Crystal	Symmetry	Method	Hole mass (harmonic mean over directions) [m_e]
monoclinic GeN4Si2	Pm	MS2	1.237
monoclinic GaIn2N6Sc3	C2/m	PBE	0.590